Computed values

r2SCAN+rVV10 with HSE06 band edges run on orthorhombic GeAsSe (Pnna, orthorhombic), B interstitial defect (remark: a lower state may be missing; a charge may not be stable; a further charge may be stable) finished: minimum stable charge state = -3 e
HSE06 run on Mg3CdTe4 (P-43m), Bi on Te's site, an ordered alloy (remark: not checked against measurements) finished: minimum stable charge state = -1 e
HSE06 run on cubic lanthanum sesquioxide (Ia-3, cubic), substitutional Hf on the La site, on the 8a site with 6 O neighbours at a mean 2.45 Å (remark: this method missed its lab check) finished: minimum stable charge state = 0.00 e
r2SCAN with HSE06 band edges run on YAG (Y3Al5O12) (Ia-3d), Fe on Y's site (remark: a further charge may be stable; a charge may not be stable; the carriers may be the host's own; this method missed its lab check) finished: minimum stable charge state = -2 e
DD-RSH-CAM run on orthorhombic silicon carbodiimide nitride (Aea2, orthorhombic), substitutional In on the C site (remark: a lower state may be missing; the carriers may be the host's own; a charge may not be stable; a further charge may be stable; this method missed its lab check) finished: minimum stable charge state = -5 e
DD-RSH-CAM run on clausthalite (lead monoselenide), K interstitial defect (remark: a lower state may be missing; this method missed its lab check) finished: minimum stable charge state = 0.00 e
HSE06 run on monoclinic Al7BN8 (Cm, monoclinic), substitutional C on the Al site, an ordered alloy, on the 4b site with 4 N neighbours at a mean 1.90 Å (remark: this method missed its lab check) finished: minimum stable charge state = -3 e
HSE06 run on cubic ordered In0.25Al0.75As (P-43m, cubic), substitutional Sn on the Al site, an ordered alloy (remark: a lower state may be missing; a charge may not be stable; a further charge may be stable; this method missed its lab check) finished: minimum stable charge state = -1 e